Calculated properties

formula & system & functional & remark & co-adsorption energy of both molecules before reaction (negative if bound) [eV] & reaction energy (from the separated reactants to the separated products) [eV] & reaction energy (from the separated reactants to the separated products, at the best site found) [eV] & reaction energy (from the separated reactants to the adsorbed products, before desorption) [eV] & desorption energy of the gaseous product [eV] \\
\hline
α-cristobalite SiO2(101) with 4.9 single silanols per nm² & reaction O-H* + SiMe3Cl + MeNH2 → O-SiMe3* + MeNH2·HCl (first ligand exchange), 1.63 nm² cell & ωB97M-V//r2SCAN+rVV10 & not checked against measurements & -1.36 & -0.71 & -0.78 & -2.21 & 1.50 \\